At the ωB97X-D3(BJ) level, the vapor-phase exchange reaction [Mo(N(CH3)2)4] + Si2H6 → [MoH(N(CH3)2)3] + CH3N(CH3)SiH2SiH3 shows an activation entropy at 298 K and 1 bar (from separated reactants, singlet path) of -193.6 J/(mol K) and a zero-point contribution to the activation enthalpy (from separated reactants, singlet path) of 14.1 kJ/mol.